Nb4Pt5Sn5 (I-4) by r²SCAN -> electron effective mass m* 0.66 m0
AgBiF6Sr (P4_2nm) by r²SCAN -> electron effective mass m* 2.40 m0
Br8CeKPb2 (P2/m) by r2SCAN+U -> electron effective mass m* 25.00 m0
BrCl2CsCu2 (P2_1/m) by r2SCAN+rVV10 -> electron effective mass m* 0.43 m0
BaCF (C2/m) by r²SCAN -> electron effective mass m* 0.91 m0
Ba2MgMo4O28P8 (P1) by r2SCAN+U -> electron effective mass m* 18.00 m0
BrClHRb3 (P2_1/m) by r2SCAN+rVV10 -> electron effective mass m* 0.97 m0
Cs3PaPu3Se8 (R-3m) by r2SCAN+rVV10 -> electron effective mass m* 44.00 m0
Br6CdCsRh (P312) by r2SCAN+rVV10 -> electron effective mass m* 6.00 m0
F6GaLiNa2 (P2_1/c) by r²SCAN -> electron effective mass m* 0.64 m0
O9Rb2V4 (P4_2/m) by r2SCAN+U -> electron effective mass m* 48.00 m0
Br6HoInPb (P-31c) by r2SCAN+rVV10 -> electron effective mass m* 1.20 m0